Calculated properties

| crystal | system | method | remark | ⁷¹Ga QCC (C_Q) [MHz] | asymmetry parameter η of the electric field gradient tensor |
|---|---|---|---|---|---|
| amorphous InGaZnO4 | Ga atom (bonded to 4 O; 3.75 Å from the defect) at interstitial H (charge -1; as H on metal; nearest metals Zn at 1.6 Å, Ga at 1.9 Å, Zn at 2.7 Å, Zn at 3.0 Å and Zn at 3.6 Å) | r²SCAN | such values missed their lab check; a learned potential made the glass; usually not the lowest form at this charge; the sign means little, as η is near 1 | -17.2 | 0.93 |